| Compound | Symmetry | Case | Theory | Result |
|---|---|---|---|---|
| NbN (110) surface | I41md | 6.1-Å-thick slab | DFT-PBEsol | VBM depth below vacuum 2.97 eV |
| In3GaSe3S | Pm | two-dimensional (2D) nanosheet, N = 2 layers | HSE06+D3(BJ) | electron band mass 0.17 mₑ |